Task: estimate the r2SCAN+rVV10 result for tetragonal (P42/nmc) HfO2 doped with 6.25 at.% Si (cation basis) (in-plane lattice fixed to the polar phase's (001) plane at 0% biaxial strain, most stable orientation of this phase, one Hf30Si2O64 special quasirandom structure) (remark: the tetragonal cell is distorted, and is tetragonal only on average).
Answer: effective coordination number of Si 4.0, mean bond length of Si 1.665 Å, effective coordination number of Hf 6.3, mean bond length of Hf 2.117 Å, effective coordination number of O 2.9 and mean bond length of O 2.061 Å